Compound	Symmetry	Method	Magnetic moment [μB/atom]
rhombohedral As1 Hg1 In1 Te1	R3m	r²SCAN+rVV10	0.00